First-principles data

Rb2LiAlSb2 in Ibam was studied in HSE06, where its theoretical least direct gap equals 1.83 eV, its theoretical band gap with spin-orbit coupling equals 1.58 eV and its theoretical least direct gap with spin-orbit coupling equals 1.63 eV.

NaCdVO4 in Cmcm was studied in GW (G0W0 from r2SCAN), where its theoretical least direct gap equals 5.41 eV, its quasiparticle weight at valence top equals 0.75, its quasiparticle weight at conduction bottom equals 0.76, its theoretical band gap with spin-orbit coupling equals 5.41 eV and its theoretical least direct gap with spin-orbit coupling equals 5.41 eV.

LiEuBS3 in Pnma was studied in HSE06, where its theoretical least direct gap equals 2.01 eV.

Within HSE06, C24H26Cl14N4Si in C2/m is found to have a theoretical least direct gap of 3.88 eV and a theoretical band gap with spin-orbit coupling of 3.87 eV.

Within HSE06, C8H5Mn2NO8 in P-1 is found to have a theoretical least direct gap of 2.29 eV.

NaPbCuS2 in P2/c was studied in HSE06, where its theoretical least direct gap equals 2.71 eV, its theoretical band gap with spin-orbit coupling equals 1.58 eV and its theoretical least direct gap with spin-orbit coupling equals 2.50 eV.

Within HSE06, C7H3NO4Pb in P2_1/c is found to have a theoretical least direct gap of 3.90 eV, a theoretical band gap with spin-orbit coupling of 3.85 eV and a theoretical least direct gap with spin-orbit coupling of 3.85 eV.

Within HSE06, Pa2IBr8 in C2/m is found to have a theoretical least direct gap of 0.82 eV.

Within HSE06, Tl3At2Br in Immm is found to have a theoretical least direct gap of 2.20 eV, a theoretical band gap with spin-orbit coupling of 1.59 eV and a theoretical least direct gap with spin-orbit coupling of 1.59 eV.

Within HSE06, Cs3La2YSe6 in C2/m is found to have a theoretical least direct gap of 3.08 eV, a theoretical band gap with spin-orbit coupling of 2.67 eV and a theoretical least direct gap with spin-orbit coupling of 3.04 eV.

Within HSE06, Ba6RhN2Cl3 in C2/m is found to have a theoretical least direct gap of 1.94 eV and a theoretical band gap with spin-orbit coupling of 1.87 eV.

KCrUO6(NO3) in P2_1/c was studied in HSE06, where its theoretical least direct gap equals 3.96 eV, its theoretical band gap with spin-orbit coupling equals 3.80 eV and its theoretical least direct gap with spin-orbit coupling equals 3.82 eV.

Within HSE06, EuCuTeO6 in P-31c is found to have a theoretical least direct gap of 2.91 eV.

Within HSE06, Li2Mn2OF6 in P-1 is found to have a theoretical least direct gap of 3.57 eV.

Co4SnS8 in F-43m was studied in HSE06, where its theoretical least direct gap equals 1.44 eV, its theoretical band gap with spin-orbit coupling equals 1.40 eV and its theoretical least direct gap with spin-orbit coupling equals 1.40 eV.

Within HSE06, actinium trichloride in P6_3/m is found to have a theoretical least direct gap of 6.38 eV, a theoretical band gap with spin-orbit coupling of 6.29 eV and a theoretical least direct gap with spin-orbit coupling of 6.29 eV.